Computed values

compound	symmetry	method	remark	result
NaBaAgHfS4	I-4	PET-OMat-S (machine-learned potential)	without LO-TO splitting	highest Γ-point phonon frequency 364 cm-1
Al<sub>6</sub>BP<sub>6</sub>Sb	R3m, no. 160	DFT-PBEsol	-	mean density of states in a window of roughly ±0.4 eV centred on E<sub>F</sub> 0.109 states/eV per atom